DFT results

formula & symmetry & system & method & remark & result & measured \\
\hline
orthorhombic MnMg2CaSe4 & Fmmm & - & SCAN+rVV10 & - & largest spin moment on one atom 4.402 μB & - \\
orthorhombic TaHf2Ge6 & C222 & - & r2SCAN meta-GGA & - & lattice constant a 5.043 Å; lattice constant b 8.789 Å; lattice constant c 6.902 Å & - \\
orthorhombic NbVO4 & Pbcn & (0 1 0)-oriented surface, 5.7 Å thick film & HSE06 hybrid DFT & - & magnetic moment 0.33 μB per atom & - \\
La2SbTe3 & P4/nmm & (100) surface, 8.8 Å film & sX-LDA & - & theoretical smallest direct gap 0.365 eV & - \\
triclinic Sn2Zn2As3Sb & P1 & - & HSE06 hybrid DFT & - & theoretical band gap 0.50 eV & - \\
hcp tin & - & (0001)-oriented surface, 10.7 Å thick film & MS0 & - & work function 4.19 eV & Sn (β, tetragonal, I41/amd): work function 4.38 eV (photoelectric) \\
monoclinic Al2Pd8Sb & C2/m & - & r2SCAN+SOC & doubtful: it includes the strain energy of another functional's geometry & formation energy -0.59 eV per atom & - \\
Ti8MnCu3 & P4/mmm & Ni substituting for Cu (site 1 of 2), 1 in 12 & r2SCAN meta-GGA & - & substitution energy -0.39 eV & - \\
hexagonal IrTiGe & P-62c & V_{Ir}^{×} (10-fold site), relative to the pure elements, supercell of 36 atoms & DFT (PBEsol) & - & formation energy 2.50 eV & - \\
orthorhombic NiVNb & Amm2 & Zr_{V} (site 1 of 3), 1/12 substitution & r2SCAN+SOC & - & substitution energy 1.60 eV & - \\
rhombohedral Mn3ZnO7 & R-3 & V_{O}^{×} (next to 3 Mn), 44-atom supercell & r2SCAN meta-GGA & not the ground state & net spin moment of the cell 38 μB; largest spin moment on one atom 3.250 μB & - \\
tetragonal NiVBaP2 & I-4m2 & (1 0 0)-oriented surface, 3.9 Å thick film & HSE06 hybrid DFT & - & largest spin moment on one atom 1.382 μB & - \\